First-principles data

Ca6CoP4 (space group P63mc) by DFT (r2SCAN) -> net magnetic moment 0.09 μB/atom